Calculated properties

LDA gives Cu<sub>3</sub>Ag<sub>5</sub>(1 0 0) (C2/m) (13.5 Å film) a computed VBM–CBM gap of 0.00 eV.
r2SCAN gives Sn<sub>2</sub>AgZr (P4/mmm) a volume per atom of 21.4 Å3/atom.
vdW-DF2 predicts that NbSrNO<sub>2</sub>(1 0 0) (I4cm) (8.3 Å film) has a valence band maximum below the vacuum level of 4.86 eV.
AM05 gives a (1 1 0)-oriented surface of strontium orthogermanate (Sr<sub>2</sub>GeO<sub>4</sub>) (P2<sub>1</sub>/m) (7.9 Å film) an electron affinity (EA) of 0.55 eV.